Computed values

Formula & Space group & Theory & DOS near EF (about ±0.4 eV) [states/eV per atom] \\
\hline
HfVGe & Fmmm & optB88-vdW & 0.589 \\
Al2CuIr & #67 & vdW-DF2 & 0.106 \\
HfTiZn2 & Fm-3m & r2SCAN+SOC & 0.534 \\
Pt2Cu5Ge & Pbam & r2SCAN+SOC & 0.316 \\